Computed values

At the a collision-limit estimate on ωB97M(2)//PBE0-D3(BJ) level, the gas-phase reaction SiBr4 → SiBr3 + Br (remark: not checked against measurements) shows a log10 of the upper-bound first-order rate constant (s⁻¹) in the high-pressure limit at 200 °C of -23.0, a log10 of the upper-bound first-order rate constant (s⁻¹) in the high-pressure limit at 300 °C of -15.9 and a log10 of the upper-bound first-order rate constant (s⁻¹) in the high-pressure limit at 400 °C of -10.9.